r2SCAN+rVV10 shifted to the HSE06 gap gives GeHSe [Immm] a refractive index n (λ → ∞) of 4.10, a clamped-ion dielectric permittivity ε(∞) of 16.8, a n(589 nm) of 7.89, an optical anisotropy Δn in the long-wavelength limit of 2.150, a birefringence Δn at 589 nm of 6.575 and a lowest photon energy with direct absorption coefficient α_dir ≥ 1 μm⁻¹ of 1.35 eV.